Computed values

[r2SCAN+rVV10 with HSE06 band edges] cubic Li2S (110)/cubic PbTiO3 (100) interface, fit 2: barrier height for holes going from Li2S to PbTiO3 = 0.771 eV, barrier height for electrons going from PbTiO3 to Li2S = 2.39 eV
[r2SCAN+rVV10 with HSE06 band edges] trigonal MgCl2 (0001)/hexagonal Sc2O2S (0001) interface: barrier height for holes going from MgCl2 to Sc2O2S = -3.41 eV, barrier height for electrons going from Sc2O2S to MgCl2 = 0.345 eV